Calculations on a slab cut parallel to the (010) plane of HfIn2 (approximately 14 Å thick, with Al on the outermost In sites) with HISS yield a theoretical band gap of 0.00 eV.
Calculations on the (110) surface of NbFe2In [Fm-3m] (8.6 Å film) with DFT (LDA) yield a workfunction of 4.74 eV.
With hybrid DFT (HSE06), we obtain for Co3Pt2Al (110) [No. 123] (7.6-Å-thick slab) a workfunction of 4.57 eV.
Calculations on a neutral As monovacancy in UAsS [No. 139] (30 atoms/cell) with rVV10 (remark: doubtful) yield a net spin magnetisation per cell of 21.35 μ_B.
Calculations on the (010) surface of Ag2CdSiSeTe3 [Cm] (13.1 Å film) with HISS+SOC yield a theoretical band gap of 1.69 eV.
Calculations on Pd8GaGe2 [No. 71] with DFT (r2SCAN) yield an E_form of -0.47 eV atom⁻¹.
Calculations on Ba2Y2Bi2S (100) [No. 139] (12.9-Å-thick slab) with HSE12s yield a workfunction of 2.61 eV.
With DFT (r2SCAN), we obtain for Cr substituting for Pt (site 2 of 2) in FePt3 [No. 123] (substitution level 1/24) (remark: doubtful: the run may have ended in a false, metastable or unconverged electronic or spin state) a lattice parameter a of 3.909 Å, a c lattice constant of 3.828 Å, a mean dopant-site bond length (CN = 12) of 2.732 Å and a change in cell volume per atom of -0.171 %.
Calculations on Sc substituting for Y (17-fold site) in YSi3 [No. 139] (substitution level 1/8) with PBEsol+SOC yield a DOS near E_F (about ±0.4 eV) of 0.380 states/eV per atom.
Calculations on Mg4TiIn [Amm2] with DFT-PBEsol yield a DOS near E_F (about ±0.4 eV) of 0.812 states/eV per atom, a spin polarisation near the Fermi level of 8.87 %, a highest spin moment of any atom of 0.704 μ_B and an enthalpy of mixing ΔH_mix from the Amm2 end members Ti5In and Mg5In of 124 meV atom⁻¹.
With HISS, we obtain for Ta3Te4 (0001) [No. 176] (5.3-Å-thick slab) (remark: doubtful: it includes the strain energy of another functional's geometry) a surface energy γ of 0.74 J m⁻².
With hybrid DFT (HSE06), we obtain for As substituting for Se (next to 1 In and 3 Zn) in Zn3InAlSe6 [R3] (1 in 18) a theoretical widest band gap in the vicinity of the Fermi level of 2.210 eV and a theoretical energy gap between occupied and unoccupied states of 0.000 eV.
With TM, we obtain for a neutral F monovacancy in SrMn2F6 [No. 162] (27 atoms/cell) a net spin magnetisation per cell of 29 μ_B and a highest spin moment of any atom of 4.570 μ_B.
Calculations on Ti substituting for Mg (3-fold site) in low-pressure magnesium boron nitride (substitution level 1/24) with DFT (r2SCAN) yield a lattice parameter a of 3.552 Å, a c lattice constant of 15.84 Å, a mean dopant-site bond length (CN = 3) of 2.031 Å and a change in cell volume per atom of -0.076 %.
Calculations on Co substituting for Fe in Ru4FeAl3 [No. 123] (substitution level 1/4) with optB88-vdW (remark: doubtful: it includes the strain energy of another functional's geometry) yield an energy of substitution of 0.61 eV.
Calculations on Co7Pt3 [No. 12] with SevenNet-0 (machine-learned potential) yield an E_form of -0.05 eV atom⁻¹.